First-principles data

At the MACE-MPA-0 (machine-learned potential) level, TaTi$_{3}$Co$_{12}$ intermetallic (Immm, #71) (remark: doubtful: it relaxed to a cell whose proportions differ from the given one's by over 8%) shows an atomic volume of 12 Å³/atom.